First-principles data

La5YP2S4 (P1, no. 1) was studied in DFT-r2SCAN, where its average DOS within approximately ±0.4 eV of the Fermi level equals 0.424 states/eV per atom and its enthalpy of mixing ΔH_mix from the C2/m end members Y3PS2 and La3PS2 equals 9.402 meV/atom. Within DFT-r2SCAN, a neutral vacancy on the Fe sublattice in YFeSi (yttrium iron silicide) (P4/nmm, no. 129) (simulation box of 24 atoms) is found to have a mean radial displacement of the defect's first coordination shell (positive outward) of -0.011 angstrom and a max. displacement of host atoms of 0.079 angstrom. Within DFT-PBEsol, the (110) surface of FeCr2Se4 (iron chromium selenide) (C2/m, no. 12) (thickness t = 10.2 Å) is found to have a mean nearest-neighbor separation of 2.383 angstrom, a vertical distance between the film's topmost and bottommost nuclei of 9.249 angstrom and a minimum distance between any two atoms of 2.343 angstrom. The (010) surface of NaCNS (Pnma, no. 62) (thickness t = 10.0 Å) was studied in DFT-HSE06, where its electron affinity χ equals 1.36 eV.